formula & space group & functional & result \\
\hline
Mg$_2$O$_{13}$Sn$_9$ & C2/m, monoclinic & r²SCAN & Bader partial charge averaged over Mg sites 1.76 e; Bader partial charge averaged over Sn sites 1.59 e; Bader partial charge averaged over O sites -1.37 e \\
Ni$_2$Sn$_2$Th & P4/nmm, tetragonal & r²SCAN & bare plasma frequency ω$_{pl}$ 4.22 eV; rms electron group velocity at E$_F$ 5.51 ×10⁵ m/s; ρ$_{0λ}$ product 15.7 ×10⁻¹⁶ Ω m²; ħω_p,min 3.72 eV; ħω_p (max) 4.44 eV; best-axis ρλ 13.8 ×10⁻¹⁶ Ω m² \\
KTbHgBr6 & P-31c & r²SCAN+rVV10 & electron effective mass m* 1.10 m_e \\
C$_6$H$_{26}$As$_2$Mn$_3$N$_8$S$_6$ & P$\bar{1}$, triclinic & HSE & calculated smallest direct band-gap energy E$_g$,dir 3.12 eV \\
Cl$_6$Rb$_2$W & C2/m, monoclinic & r²SCAN+U+rVV10 & ΔE$_{hull}$ 0.0 meV atom⁻¹; density 3.85 g cm⁻³ \\
Cl$_6$CuInNa & C2, monoclinic & r²SCAN+rVV10 & splitting between the top valence band and the next same-spin band 0.33 eV \\
TaNiRuIr & Pmmm & r²SCAN & principal EFG component V$_{zz}$ at the Ta site -5.12 ×10²¹ V/m²; Ta-site field-gradient asymmetry parameter 0.79; magnitude of the Ta quadrupole coupling constant 392 MHz; highest ν$_{NQR}$(Ta) 78.4 MHz; principal EFG component V$_{zz}$ at the Ni site -1.17 ×10²¹ V/m²; Ni-site field-gradient asymmetry parameter 0.15 \\
CuMnBr6 & P-1 & r²SCAN+U+rVV10 & V/N 27.5 Å³ per atom \\
I$_4$NaNp & C2/m, monoclinic & r²SCAN+rVV10 shifted to the HSE06 gap & long-wavelength refractive index 2.02; electronic dielectric constant 4.08; refractive index at 589 nm 2.13; long-wavelength Δn 0.109; birefringence at 589 nm 0.214; direct absorption edge (α = 1 μm⁻¹) 2.69 eV \\
Mg4TeSe2S & P-4m2 & r²SCAN+rVV10 shifted to the HSE06 gap & index of refraction at 589 nm for light polarized perpendicular to the c-axis 2.22; refractive index at 589 nm for light polarized along c 2.24 \\
MgZn2-type Re$_2$Sm & - & r²SCAN & product of resistivity and electron mean free path along the least favourable axis 15.7 ×10⁻¹⁶ Ω m² \\
Al$_4$Au$_3$CuY$_2$ & P$\bar{4}$m2, tetragonal & r²SCAN & reflectance dip wavelength 400 nm; reflectivity at the bottom of the spectral dip 37 % \\